Simulation summary

formula	space group	functional	V/N [Å3/atom]
Cs₄HgCdTe₂	R3̄m	PET-OMAD-S (machine-learned potential)	42.4